First-principles data

4H-SiC (P6₃mc), vanadium replacing silicon, 4H polytype, charge +1, on the Si site with 4 C at 1.89 to 1.90 Å; r²SCAN (remark: such values missed their lab check; the frozen core may make Si's shifts 10 to 20% too large); initial-state Si 2p binding-energy shift from the perfect crystal (mean over 11 atoms 3.1 Å from the defect's centre): 0.50 eV